DFT results

| formula | symmetry | system | theory | result |
|---|---|---|---|---|
| Sr<sub>2</sub>BiAlO<sub>6</sub> | No. 225 | - | r²SCAN | atomic volume 12.5 Å³ per atom |
| Ba<sub>2</sub>MnPoO<sub>6</sub> | No. 225 | - | r²SCAN | mean combined spin moment of each Mn atom and the polarization it induces 3.03 Bohr magnetons |
| AgSb<sub>2</sub>F<sub>12</sub> | No. 2 | - | r²SCAN+rVV10 | number of electrons in occupied 4d states per Ag atom 9.3; mean energy of the filled silver 4d states measured from the valence band edge -1.97 eV; number of electrons in occupied 5s states per Sb atom 0.6; mean energy of the filled antimony 5s states measured from the valence band edge -7.77 eV; number of electrons in occupied 5p states per Sb atom 0.8; mean energy of the filled antimony 5p states measured from the valence band edge -4.37 eV |
| Cs<sub>5</sub>AgSb<sub>2</sub> | No. 166 | 121Sb nuclear gamma resonance (NGR) spectrum | r²SCAN+rVV10 | δ(Sb) relative to InSb 0.87 mm/s; signed quadrupole coupling constant (QCC) of Sb -3.49 mm/s; EFG V<sub>zz</sub> (Sb) 7.95 ×10²¹ V/m²; Sb quadrupolar asymmetry parameter η<sub>Q</sub> 0.00 |
| ZnAs<sub>2</sub> | No. 14 | - | r²SCAN | number of electrons in occupied 3d states per Zn atom 10; mean energy of the filled zinc 3d states measured from the valence band edge -7.22 eV; number of electrons in occupied 4s states per As atom 1.7; mean energy of the filled arsenic 4s states measured from the valence band edge -11.20 eV; number of electrons in occupied 4p states per As atom 3.8; mean energy of the filled arsenic 4p states measured from the valence band edge -3.38 eV |
| MoTe3 | P21/c | - | r²SCAN+rVV10 | number of electrons in occupied 4d states per Mo atom 5.4; mean energy of the filled molybdenum 4d states measured from the valence band edge -2.20 eV; number of electrons in occupied 5s states per Te atom 1.8; mean energy of the filled tellurium 5s states measured from the valence band edge -11.41 eV; number of electrons in occupied 5p states per Te atom 4.1; mean energy of the filled tellurium 5p states measured from the valence band edge -3.13 eV |
| Ta<sub>5</sub>Mo<sub>4</sub>Co | No. 123 | - | r²SCAN | bandgap calculated with spin–orbit coupling (SOC) 0.00 eV |
| Sc<sub>4</sub>AgGa<sub>2</sub>Al | No. 166 | - | r²SCAN | ε<sub>2</sub> at 0.5 eV excluding the intraband (Drude) term 22; ε<sub>2</sub> at 0.75 eV excluding the intraband (Drude) term 15; ε<sub>2</sub> at 1 eV excluding the intraband (Drude) term 21; ε<sub>2</sub> at 1.25 eV excluding the intraband (Drude) term 25; ε<sub>2</sub> at 1.5 eV excluding the intraband (Drude) term 28; ε<sub>2</sub> at 2 eV excluding the intraband (Drude) term 22 |
| InO2H | Pnnm | - | r²SCAN | electron effective mass along the b axis 0.26 mₑ; electron effective mass along a 0.26 mₑ; effective mass of electrons along the crystallographic c axis 0.27 mₑ |
| Zr<sub>2</sub>TaAg | No. 47 | - | r²SCAN | Zr 4d projected DOS at the Fermi level (states/eV per Zr atom) 0.80; Ta 5d projected DOS at the Fermi level (states/eV per Ta atom) 0.82; Ag 4d projected DOS at the Fermi level (states/eV per Ag atom) 0.066 |
| Sr<sub>2</sub>Cu<sub>2</sub>Si | No. 15 | - | r²SCAN | CIELAB lightness 78; CIELAB red-green coordinate a* 0.00; colour coordinate b* 4; C* 4 |
| Cr<sub>3</sub>Si | No. 223 | - | r²SCAN | N(E<sub>F</sub>) 0.58 per eV per atom |
| Fe<sub>2</sub>ZrGa | No. 51 | - | r²SCAN | Bader partial charge averaged over Fe sites -0.36 e; Bader partial charge averaged over Zr sites 1.39 e; Bader partial charge averaged over Ga sites -0.67 e |
| SrMnRhGe<sub>2</sub> | No. 119 | - | r²SCAN | EFG V<sub>zz</sub> (Sr) -2.76 ×10²¹ V/m²; Sr quadrupolar asymmetry parameter η<sub>Q</sub> 0.21; magnitude of e²qQ/h at the Sr site 20.3 MHz; highest nuclear quadrupole resonance frequency of strontium 3.38 MHz; EFG V<sub>zz</sub> (Mn) 1.45 ×10²¹ V/m²; Mn quadrupolar asymmetry parameter η<sub>Q</sub> 0.35 |
| Y<sub>2</sub>Ru<sub>3</sub>Ge | No. 166 | - | r²SCAN | small-sphere absorption in water over the 400–700 nm range 16 μm²/μm³; small-sphere absorption in water over the 700–1350 nm range 3.8 μm²/μm³ |
| RaCu<sub>2</sub>O<sub>2</sub> | No. 141 | - | r²SCAN | conduction-band effective mass parallel to the ab plane 0.30 mₑ; effective mass of electrons along the crystallographic c axis 0.84 mₑ |